Simulation summary

LaY2Au3 (P4/mmm) / r²SCAN / free-carrier plasma energy without interband screening: 4.94 eV / smallest eigenvalue of the unscreened plasma frequency tensor: 3.73 eV / lowest plasmon energy: 11.90 eV / −ε′/ε″ (633 nm): 0.41 / solar absorptance at zero transmittance: 38 % / fraction of daylight transmitted by a 10-nm-thick film: 39 %
hexagonal FeY6Te2 (P-62m, #189) / r²SCAN+rVV10 / elastic stiffness C11: 93.9 GPa / elastic stiffness C12: 55.5 GPa / elastic stiffness C13: 36.6 GPa / elastic stiffness C33: 86.1 GPa / elastic stiffness C44: 49.9 GPa
monoclinic Ga4Ba3Ge4 (C2/m, #12) / r²SCAN / cell volume per atom: 25.8 Å^3/atom
monoclinic RbSb2O8P (C2/c, #15) / r²SCAN / elastic stiffness C44: 59.8 GPa / elastic stiffness C55: 56.8 GPa / elastic stiffness C66: 56.2 GPa / elastic stiffness C15: 13.9 GPa / elastic stiffness C25: 2.0 GPa / elastic stiffness C35: -2.5 GPa
monoclinic TiSc2S4 (C2/m, #12) / r²SCAN / calculated electronic band gap: 0.32 eV
monoclinic C9H11FN2O5 (P2_1, #4) / HSE06 / calculated lowest direct bandgap: 4.62 eV / calculated Eg (with SOC): 4.62 eV
Cu3AuSn (P213) / r²SCAN / formation enthalpy: 0.12 eV/atom
monoclinic Ag2VO8P2 (P2_1/c, #14) / r²SCAN+U / c-axis electron effective mass: 5.0 mₑ
Rb4GeSiSe6 (Cm) / r²SCAN+rVV10 / Se 4p PDOS per atom integrated over occupied states: 4.8 / centroid of the occupied Se 4p PDOS (E_VBM = 0): -1.50 eV
triclinic C19H16FeOS (P1, #1) / HSE06 / calculated lowest direct bandgap: 3.90 eV / calculated Eg (with SOC): 3.88 eV
monoclinic NpCaNa2Te4 (P2/m, #10) / r²SCAN+rVV10 / magnetic moment: 0.00 μB/atom
rhombohedral PtY8Se3S4 (R-3m, #166) / r²SCAN / Drude plasma frequency: 2.58 eV / vF,rms: 3.98 ×10⁵ m/s / ρλ: 33.8 ×10⁻¹⁶ Ω m² / minimum plasma frequency: 2.27 eV / plasma frequency along the direction where it is highest: 2.73 eV / product of resistivity and electron mean free path along the most favourable axis: 30.1 ×10⁻¹⁶ Ω m²
RbAlAs2O7 (P-1) / r²SCAN / energy offset between the first and second valence bands: 0.13 eV
orthorhombic NiFe3P2 (Pmc2_1, #26) / r²SCAN / elastic stiffness C11: 327 GPa / elastic stiffness C12: 170 GPa / elastic stiffness C13: 148 GPa / elastic stiffness C22: 418 GPa / elastic stiffness C23: 143 GPa / elastic stiffness C33: 295 GPa
monoclinic Pt3Ge2Si2 (C2/m, #12) / r²SCAN / modulus of rigidity: 62.6 GPa / Young modulus: 166 GPa / Poisson's ratio: 0.32 / ρ: 11.2 g/cm3 / bulk modulus −V(∂P/∂V): 156 GPa / universal anisotropic index: 0.48
tetragonal LiK5O2S (P4/mmm, #123) / HSE06 / calculated electronic band gap: 2.52 eV
Y6Pt2Te3Se (C2/m) / r²SCAN+rVV10 / formation enthalpy: -1.58 eV/atom
Zr2Ni6Si (C2/m) / r²SCAN / Zr-4d N(EF) per eV per Zr atom: 0.78 / Ni-3d N(EF) per eV per Ni atom: 0.56 / Si-3p N(EF) per eV per Si atom: 0.28
orthorhombic AlBa3Se4Cl (Pnma, #62) / r²SCAN+rVV10 / Ba 5p PDOS per atom integrated over occupied states: 6.0 / centroid of the occupied Ba 5p PDOS (E_VBM = 0): -12.39 eV / Al 3p PDOS per atom integrated over occupied states: 1.9 / Se 4p PDOS per atom integrated over occupied states: 5.2 / centroid of the occupied Se 4p PDOS (E_VBM = 0): -1.43 eV / Cl 3p PDOS per atom integrated over occupied states: 5.8
triclinic C17H12FNO (P-1, #2) / r²SCAN+rVV10 / energy above hull (E_hull): 211 meV atom⁻¹ / crystal binding energy relative to isolated atoms: 5.37 eV/atom / ρ: 1.46 g/cm3
orthorhombic Al4SrTe7 (Pmn2_1, #31) / r²SCAN+rVV10 / cell volume per atom: 34.0 Å^3/atom
orthorhombic Ni3Mg2Si5 (Cmc2_1, #36) / r²SCAN / wavelength of the reflectance dip: 560 nm / reflectance at the dip: 51 %
rhombohedral SrB2TeO6 (R-3, #148) / r²SCAN with spin–orbit coupling / spin-splitting energy ΔE (VB): 0.00 meV / spin-splitting coefficient αVB: 0.00 eV Å / conduction-band spin splitting Δc: 0.00 meV / spin-splitting coefficient α for conduction electrons: 0.00 eV Å
orthorhombic SnK2As2 (Ibam, #72) / HSE06 / calculated lowest direct bandgap: 1.86 eV / calculated Eg (with SOC): 1.72 eV / calculated smallest direct gap including spin–orbit coupling (SOC): 1.79 eV